DFT results

Calculations on gaseous Mo((CH3)3CN)2Cl2 with ωB97X-D3(BJ) yield an electric dipole moment of 4.98 D.

With ωB97X-D3(BJ), we obtain for gaseous MoO(CH3)3Cl an electric dipole moment of 1.30 D.

Calculations on gaseous SiHCl2NH2 with ωB97X-D3(BJ) yield an electric dipole moment of 2.35 D.

With ωB97X-D3(BJ), we obtain for gaseous Sc(MeCp)2I an electric dipole moment of 4.06 D.

Calculations on gaseous Gd(bipy)(hfac)3 (from the crystal with space group P-1, 4 formula units per primitive cell, hypothetical packing copied from the Tb analogue, an ordered model of a disordered crystal) with rev-vdW-DF2 yield an electric dipole moment of 10.62 D, a mean distance between bonded gadolinium and oxygen atoms of 2.350 Å and a mean distance between bonded gadolinium and nitrogen atoms of 2.542 Å.

With rev-vdW-DF2, we obtain for gaseous Os3(CO)10H2 (from the crystal with space group P-1, 2 formula units per primitive cell) an electric dipole moment of 1.16 D, a lowest harmonic frequency of 34 cm⁻¹, a mean distance between bonded osmium and carbon atoms of 1.924 Å, a mean Os-Os bond length of 2.843 Å and a mean Os–Os distance across the bridging ligands of 2.702 Å.

With ωB97X-D3(BJ), we obtain for gaseous PtH(GeH3)(CH3)2(CO) (remark: a species has a lower, rearranged form) an electric dipole moment of 1.58 D.

With ωB97X-D3(BJ), we obtain for gaseous CH3B(CH3)SiF2CH3 an electric dipole moment of 2.68 D.

With ωB97X-D3(BJ), we obtain for gaseous Re(CH3CH(CH3)O)Cl4 an electric dipole moment of 3.80 D.

With ωB97X-D3(BJ), we obtain for gaseous Rh(EtCp)Cl2 an electric dipole moment of 8.65 D.

Calculations on gaseous GeH(NH2)3 with ωB97X-D3(BJ) yield an electric dipole moment of 1.08 D.

Calculations on gaseous NbF5(NMe3) (name: pentafluoro(trimethylamine)niobium) with ωB97M-V without VV10//ωB97X-D3(BJ) yield an electric dipole moment of 5.10 D.

Calculations on gaseous Zn(C2H5)(hfac) (hfac: hexafluoroacetylacetonate) with ωB97X-D3(BJ) yield an electric dipole moment of 0.28 D.

With ωB97X-D3(BJ), we obtain for gaseous Ir(C2H5)ClI(CO)3 an electric dipole moment of 5.11 D.

Calculations on gaseous C8H20Sb2 (SMILES C[CH2][Sb]([CH2]C)[Sb]([CH2]C)[CH2]C) (from the crystal with space group P21/c, 4 formula units per primitive cell) with rev-vdW-DF2 (remark: the crystal's bond lengths may be wrong, to judge by measurements) yield an electric dipole moment of 0.54 D, a lowest harmonic frequency of 31 cm⁻¹, a mean Sb-Sb bond length of 2.871 Å and a mean distance between bonded antimony and carbon atoms of 2.212 Å.

Calculations on gaseous LiC11H26N3, the monomer of Li2(C11H26N3)2 (C11H26N3 has SMILES CN(C)CCN(C)CC[N-]C(C)(C)C) (from the crystal with space group P21/c, 4 formula units per primitive cell, an ordered model of a disordered crystal) with rev-vdW-DF2 yield an electric dipole moment of 6.10 D.

With rev-vdW-DF2, we obtain for gaseous Cr(C10H15N)(CO)3 (C10H15N has SMILES CC(c1ccccc1)N(C)C) (from the crystal with space group P212121, 4 formula units per primitive cell) an electric dipole moment of 6.19 D, a lowest harmonic frequency of 21 cm⁻¹ and a mean distance between bonded chromium and carbon atoms of 2.084 Å.

With ωB97X-D3(BJ), we obtain for gaseous Pt(SiHClCH3)(CH3)2Cp an electric dipole moment of 2.86 D.

Calculations on gaseous Mo(CH3)2Cl2 with ωB97X-D3(BJ) yield an electric dipole moment of 2.33 D.

Calculations on gaseous SiBr3OOH with ωB97X-D3(BJ) yield an electric dipole moment of 1.44 D.

With rev-vdW-DF2, we obtain for gaseous SeOF2 (from the crystal with space group Pca21, 4 formula units per primitive cell) (remark: the crystal's bond lengths may be wrong, to judge by measurements) an electric dipole moment of 2.81 D, a lowest harmonic frequency of 226 cm⁻¹, a mean distance between bonded selenium and oxygen atoms of 1.604 Å and a mean distance between bonded selenium and fluorine atoms of 1.788 Å.

With ωB97X-D3(BJ), we obtain for gaseous WO(NH2)3F an electric dipole moment of 0.17 D.

With ωB97X-D3(BJ), we obtain for gaseous Ti(SiClF2)(CH3)Cl2 an electric dipole moment of 3.49 D.

Calculations on gaseous triplet IrH(O)(PF3)3 with ωB97X-D3(BJ) (remark: a species has a lower, rearranged form; a species is a high-lying triplet, not what would really form) yield an electric dipole moment of 1.47 D.